Computed values

When cubic Ag2 Pb1 [Fm$\bar{3}$m] is calculated with r2SCAN+D3(BJ), the density of states within about 0.2 eV of the Fermi energy is 0.393 states/eV per atom and the mean carrier speed at the Fermi energy is 10.59 10⁵ m/s.
We ran DFT-PBE on monoclinic Mo5 W1 [P2/m] (uniaxially strained by -1.5% along [100]) and found that its density of states within about 0.2 eV of the Fermi energy is 0.587 states/eV per atom.
We ran DFT-PBEsol on rhombohedral Mo1 N2 Zr1 [R$\bar{3}$m] (lattice fixed to that of TiMoN$_{2}$) and found that its density of states within about 0.2 eV of the Fermi energy is 0.409 states/eV per atom and its mean carrier speed at the Fermi energy is 6.444 10⁵ m/s.
When NaCl-type YS is calculated with rSCAN, the density of states within about 0.2 eV of the Fermi energy is 0.444 states/eV per atom and the mean carrier speed at the Fermi energy is 8.953 10⁵ m/s.
In experiments on Fe0.5Co0.5 (alloy), the ordered moment is 2.9 μB (for Fe, neutron diffraction). When orthorhombic Co1 Fe1 [Cmmm] is calculated with DFT-PBE, the density of states within about 0.2 eV of the Fermi energy is 0.862 states/eV per atom, the mean carrier speed at the Fermi energy is 3.685 10⁵ m/s, the spin polarization near E$_{F}$ is -63.09 % and the maximum atom-resolved spin moment is 2.566 Bohr magnetons.
When cubic Al2 Pt1 Ti1 [Fm$\bar{3}$m] (P = 4.5 GPa) is calculated with DFT-PBE, the density of states within about 0.2 eV of the Fermi energy is 1.457 states/eV per atom, the mean carrier speed at the Fermi energy is 1.827 10⁵ m/s, the maximum atom-resolved spin moment is 0.000 Bohr magnetons and the spin polarization near E$_{F}$ is 70.50 %.
We ran r2SCAN+D3(BJ) on InBi [P4/nmm] (+1.5% biaxial strain in the (001) plane) and found that its density of states within about 0.2 eV of the Fermi energy is 0.303 states/eV per atom.
We ran r2SCAN+SOC on AgIn [C2/m] (+3% biaxial strain in the (001) plane, other dimensions held) and found that its density of states within about 0.2 eV of the Fermi energy is 0.314 states/eV per atom, its mean carrier speed at the Fermi energy is 12.13 10⁵ m/s, its strain energy E$_{s}$ is 14.52 meV atom⁻¹ and its direction-averaged in-plane stress σ$_{ip}$ (positive for tension) is 3.378 GPa.
We ran DFT-PBE on hexagonal Se4 Ta1 W1 [P$\bar{6}$m2] (+1% biaxial strain parallel to (0001)) and found that its density of states within about 0.2 eV of the Fermi energy is 0.431 states/eV per atom.
When SnSb [P4/mmm] (-0.75% uniaxial strain along [110]) is calculated with PBE+D3(BJ), the density of states within about 0.2 eV of the Fermi energy is 0.538 states/eV per atom, the strain energy E$_{s}$ is 0.099 meV atom⁻¹ and the longitudinal stress in uniaxial tension (+) or compression (−) is -0.103 GPa.
When orthorhombic ordered W$_{1.5}$Mo$_{1.5}$BP [Amm2] (+1% biaxial strain parallel to (001)) is calculated with DFT-PBEsol, the density of states within about 0.2 eV of the Fermi energy is 0.548 states/eV per atom, the strain energy E$_{s}$ is 3.466 meV atom⁻¹ and the direction-averaged in-plane stress σ$_{ip}$ (positive for tension) is 4.298 GPa.
We ran DFT (LDA) on cubic Laves phase LaAl2 [Fd-3m] and found that its density of states within about 0.2 eV of the Fermi energy is 0.637 states/eV per atom.